According to RPBE, a lone Au adatom at a step of W(110) whose edge runs along a close-packed row has a step attachment energy at the ascending step edge, relative to the terrace (negative if bound to the step) of -0.170 eV.